Task: estimate the HSE06 ΔSCF on r²SCAN+rVV10 geometries result for a surface Al atom (bonded to 3 O, and to O of the adsorbate; 0.3 Å above the adsorbate-free surface's top heavy atom; one of 3 alike) beside intact adsorbed Ti(OiPr)4 on pristine α-Al<sub>2</sub>O<sub>3</sub>(0001) (surface coverage 0.73 nm⁻²) (remark: its lab check passed, but had no case like this; its calibration, in a metal, may not carry over).
Answer: Al 2p3/2 BE (vs. E<sub>vac</sub> of the adsorbate-free surface, one-point calibration to experiment) 78.36 eV

Task: estimate the transition-state theory on HSE06-D3(BJ)//r²SCAN+rVV10 result for the reaction MoCl5 → MoCl4* + Cl* on OH-covered Cu<sub>2</sub>O(100) (5.6 bridging OH per nm²), a model for native Cu oxide (surface cell area 1.43 nm², p = 10 Pa) (remark: r2SCAN+rVV10 missed its lab check on sticking probabilities; a lower path may exist; a spin crossing wasn't calculated; an electron probably moves on adsorption; includes a rearrangement of the surface; its electronic state is in doubt; with estimated vibrations).
Answer: lg(k/s⁻¹) for the reaction starting from the adsorbed state, 250 °C 8.4

Q: What does transition-state theory on optB88-vdW//r²SCAN+rVV10 give for the reaction N-H* + Ti(NMe2)4 → N-Ti(NMe2)3* + HNMe2 (Ti(NMe2)4 = tetrakis(dimethylamido)titanium) at a full inhibitor layer of acetic acid (bound by AcOH + NH2* → C2H3O2* + NH3; 4.3 per nm²) on non-crystalline Si<sub>3</sub>N<sub>4</sub> with 4.3 surface NH<sub>2</sub> and 4.3 surface NH per square nanometer (surface cell area 1.16 nm², p = 10 Pa) (remark: not checked against measurements; its edge-sharing tetrahedra may be unusually reactive; one patch of a glass that a learned potential made; the slab has a lower form; with estimated vibrations)?
A: The Arrhenius E<sub>a</sub> of the reaction from the adsorbed state at 250 °C is 1.51 eV, the lg(k/s⁻¹) for the reaction starting from the adsorbed state, 250 °C is -4.3, the log10(k_−1/s⁻¹) for the reverse step at 250 °C is 12.9 and the log10 of the reactive uptake coefficient at 250 °C is -13.5.

Task: estimate the r2SCAN meta-GGA result for the F<sub>O</sub>–F<sub>i</sub> pair in baddeleyite-type HfO<sub>2</sub> (global-minimum configuration found for each charge state) (remark: the supercell may bias an open shell's anisotropy; not checked against measurements).
Answer: lowest principal value of the elastic dipole tensor for q = -1, E<sub>F</sub> = E<sub>VBM</sub> (positive = expansive) 1.2 eV, intermediate principal double-force moment of the defect (elastic dipole, positive = expansive), charge -1, Fermi level at the top of the valence band 3.9 eV and maximum principal elastic dipole, charge -1, E<sub>F</sub> − E<sub>VBM</sub> = 0 (positive for expansion) 7.8 eV

Q: What does r²SCAN+rVV10 give for 4H-SiC(0001), with one H on each top Si atom, after adsorbing 2.0 O per nm² (surface unit cell of 0.98 nm²) (remark: a rebuilt layer, which a real surface needn't reach; on the hexagonally stacked one of this polytype's two terraces)?
A: The broken backbonds per supercell is 12.

Q: What does PBE0-D3(BJ) give for the gas-phase reaction Zr(NMe2)3(OiPr) → Zr(NMe2)3 + OiPr?
A: The R(Zr-O_LG) in the reactant, LG = leaving group is 1.945 Å, the overall Wiberg-Mayer bond order between the leaving ligand and the rest of the complex is 0.92, the relaxed bond force constant k<sub>relaxed</sub> for the bond that dissociates is 325 N/m, the q<sub>Bader</sub>(leaving ligand) in the reactant is -0.67 e and the D<sub>e</sub> (frozen fragment geometries) is 508 kJ mol⁻¹.

Q: What does DD-RSH-CAM give for the Cr<sub>i</sub> defect in α-AlF<sub>3</sub> (remark: a lower state may be missing; this method missed its lab check on levels)?
A: The E<sub>ZPL</sub> (hole capture, initial charge +1) is 9.15 eV, the d<sub>FC</sub> (hole capture, initial charge state +1) is 1.71 eV, the avg. phonon energy (h⁺ capture at q = +1) is 66 meV, the lower limit on the Huang–Rhys factor for hole capture by a center of charge +1 is 26.1, the classical barrier height E<sub>b</sub> for nonradiative h⁺ capture at q = +1 is 8.06 eV and the PL band maximum ħω_max for radiative capture of a VBM hole in charge state +1 is 7.44 eV.

Task: estimate the r2SCAN meta-GGA result for a Zn atom (bonded to 4 O at 2.01 to 2.02 Å) in non-crystalline In–Ga–Zn oxide with [In]:[Ga]:[Zn] = 2:1:3 (undefected host, quenched structure no. 1) (remark: such values missed their lab check; a learned potential made the glass).
Answer: ⁶⁷Zn quadrupolar coupling constant C_Q -15.7 MHz and quadrupolar asymmetry parameter η<sub>Q</sub> 0.29

Q: What does unimolecular rate theory on r²SCAN-D4//PBE0-D3(BJ) give for gaseous CH3NCCH2 (10 Pa mixed with 100 Pa of N<sub>2</sub>) (remark: the same calculation in ωB97M-V missed its lab check on main-group rates; faster routes may be missing)?
A: The log₁₀ k<sub>uni</sub>,tot (s⁻¹), upper bound for one-step decomposition at T = 100 °C is -11.6, the log₁₀ k<sub>uni</sub>,tot (s⁻¹), upper bound for one-step decomposition at T = 200 °C is -6.1, the log₁₀ k<sub>uni</sub>,tot (s⁻¹), upper bound for one-step decomposition at T = 300 °C is -2.6, the log₁₀ k<sub>uni</sub>,tot (s⁻¹), upper bound for one-step decomposition at T = 400 °C is -0.3 and the lower bound on the temperature at which the total one-step unimolecular decomposition rate reaches 0.01 s⁻¹ is 325 °C.

Q: What does ωB97M-V//ωB97X-D3(BJ) give for the reaction SiH<sub>3</sub>I⁺(g) → SiH<sub>3</sub>⁺(g) + I(g) (remark: not checked against measurements)?
A: The dissociation energy (T = 0 K) is 1.65 eV.

Task: estimate the B3LYP-D4/C-PCM result for the first transition state in the aqueous cleavage of the Zn-O bond of Zn(OH)(H2O)2-OZn(OH)(H2O)2 (a cluster model of an oxide of In, Ga, Zn or Sn, such as IGZO or ITO) by Cl⁻ (3 further explicit waters, etchant at 1 mol/L, a path on which the metal first binds the new group; at this point: Zn-Cl forms).
Answer: length of the Zn–O bond to the leaving group 1.991 Å, absolute value of the imaginary frequency 46 cm^-1, d(Zn–Cl) of the forming bond 3.030 Å and ∠(incoming group···central atom–leaving group) 81 degrees

Task: estimate the r2SCAN meta-GGA result for Cl at the Σ11 (113)[1-10] symmetric tilt grain boundary in fcc Rh (one solute atom per 0.84 nm²) (remark: only its sign was checked against measurements).
Answer: Rice-Wang change in work of separation per solute atom, solute at its most stable site on either fracture surface (negative if embrittling) -4.48 eV and change in work of separation per area, solute in the most favourable surface site on either side of the fracture -0.86 J/m²